Calculated properties

The Al–Cu complex (Al<sub>Hf</sub>–Cu<sub>i</sub>) in monoclinic HfO<sub>2</sub> (space group P2<sub>1</sub>/c, #14) (charge -1, spin 1/2, about C1 symmetry, nucleus: Hf with 7 O at 2.07 to 2.26 Å and 1 Cu at 2.71 Å, 2.71 Å from the atom with the most spin) was studied in PBEsol on HSE06 geometries (remark: hardly checked against measurements for such a metal; this charge is never the stable one; the orbital term is left out, and may be large; the isotropic part lacks core polarization), where its isotropic hyperfine coupling constant of ¹⁷⁷Hf equals 4.48 MHz and its ¹⁷⁷Hf anisotropic hyperfine parameter b (A∥ = a + 2b) equals 3.98 MHz.